formula  case  theory  remark  result
H interstitial in amorphous In-Al-Zn-O (In:Al:Zn = 3:1:2)  S2 (154-atom structural model)  HISS + transition-state theory with r2SCAN prefactors  a learned potential made the glass; the activation energy is too high, to judge by measurements on In-Ga-Zn oxides  log10 D (cm²/s) at 100 °C, q = +1 -20.0; log10 D (cm²/s) at 200 °C, q = +1 -16.0; log10 D (cm²/s) at 300 °C, q = +1 -13.4; log10 D (cm²/s) at 400 °C, q = +1 -11.5
H interstitial in amorphous In-Ga-Zn-O (In:Ga:Zn = 3:1:1)  S8 (168-atom structural model)  DD-PBE0 + transition-state theory with r2SCAN prefactors  a learned potential made the glass; the activation energy is too high, to judge by measurements  log10 D (cm²/s) at 100 °C, q = +1 -19.9; log10 D (cm²/s) at 200 °C, q = +1 -15.8; log10 D (cm²/s) at 300 °C, q = +1 -13.1
interstitial H in amorphous In-Si oxide (In:Si = 5:1)  155-atom sample no. 6  HISS + transition-state theory with r2SCAN prefactors  a learned potential made the glass; the activation energy is too high, to judge by measurements on In-Ga-Zn oxides  log10 D (cm²/s) at 100 °C, q = +1 -23.9; log10 D (cm²/s) at 200 °C, q = +1 -19.4; log10 D (cm²/s) at 300 °C, q = +1 -16.3; log10 D (cm²/s) at 400 °C, q = +1 -14.1
H interstitial in amorphous In-Ga-Zn-O (In:Ga:Zn = 10:1:1)  S5 (177-atom structural model)  DD-PBE0 + transition-state theory with r2SCAN prefactors  a learned potential made the glass; the activation energy is too high, to judge by measurements  log10 D (cm²/s) at 100 °C, q = +1 -18.5; log10 D (cm²/s) at 200 °C, q = +1 -14.8; log10 D (cm²/s) at 300 °C, q = +1 -12.4
H_i in a-Ga-Zn-O (Ga:Zn = 2:1)  S7 (168-atom structural model)  HISS + transition-state theory with r2SCAN prefactors  a learned potential made the glass; the activation energy is too high, to judge by measurements  log10 D (cm²/s) at 100 °C, E_F at the CBM, with trapping in charge state -1 -21.0; log10 D (cm²/s) at 200 °C, E_F at the CBM, with trapping in charge state -1 -17.1; log10 D (cm²/s) at 300 °C, E_F at the CBM, with trapping in charge state -1 -14.5; log10 D (cm²/s) at 400 °C, E_F at the CBM, with trapping in charge state -1 -12.7
O-site vacancy in 1:5 Ga:Zn amorphous oxide (cation atomic ratio)  S6 (150-atom structural model)  HSE06 (relaxed in HSE06) + transition-state theory with r2SCAN prefactors  a learned potential made the glass; not checked against measurements; corrected for the glass's own relaxation  log10 D (cm²/s) at 100 °C, q = +2 -21.8; log10 D (cm²/s) at 200 °C, q = +2 -17.0; log10 D (cm²/s) at 300 °C, q = +2 -13.9; log10 D (cm²/s) at 400 °C, q = +2 -11.7
H interstitial in amorphous In-Sn-Zn-O (In:Sn:Zn = 1:1:1)  S6 (150-atom structural model)  r2SCAN + transition-state theory  a learned potential made the glass; the activation energy is too high, to judge by measurements on In-Ga-Zn oxides  log10 D (cm²/s) at 100 °C, q = +1 -18.3; log10 D (cm²/s) at 200 °C, q = +1 -14.8; log10 D (cm²/s) at 300 °C, q = +1 -12.4; log10 D (cm²/s) at 400 °C, q = +1 -10.8
H_i in a-Sn-Zn-O (Sn:Zn = 1:1)  S5 (155-atom structural model)  HISS + transition-state theory with r2SCAN prefactors  a learned potential made the glass; the activation energy is too high, to judge by measurements on In-Ga-Zn oxides  log10 D (cm²/s) at 100 °C, q = +1 -18.3; log10 D (cm²/s) at 200 °C, q = +1 -14.7; log10 D (cm²/s) at 300 °C, q = +1 -12.4; log10 D (cm²/s) at 400 °C, q = +1 -10.8
missing oxygen atom in a low-density amorphous InGaZnO₄ network of 4.75 g/cm³  S8 (168-atom structural model)  r2SCAN + transition-state theory  a learned potential made the glass; not checked against measurements; corrected for the glass's own relaxation; a lower path may be missing  log10 D (cm²/s) at 100 °C, q = +2 -20.0; log10 D (cm²/s) at 200 °C, q = +2 -16.3; log10 D (cm²/s) at 300 °C, q = +2 -13.9; log10 D (cm²/s) at 400 °C, q = +2 -12.3
H interstitial in amorphous In-Ga-Zn-O (In:Ga:Zn = 1:1:2)  S4 (162-atom structural model)  HSE06 (relaxed in HSE06) + transition-state theory with r2SCAN prefactors  a learned potential made the glass; the activation energy is too high, to judge by measurements  log10 D (cm²/s) at 400 °C, E_F at the CBM, with trapping in charge state -1 -12.3
H interstitial in amorphous In-Ga-Zn-O (In:Ga:Zn = 1:3:6)  S7 (154-atom structural model)  HISS + transition-state theory with r2SCAN prefactors  a learned potential made the glass; the activation energy is too high, to judge by measurements  log10 D (cm²/s) at 100 °C, q = +1 -16.9; log10 D (cm²/s) at 200 °C, q = +1 -13.6; log10 D (cm²/s) at 300 °C, q = +1 -11.4; log10 D (cm²/s) at 400 °C, q = +1 -9.9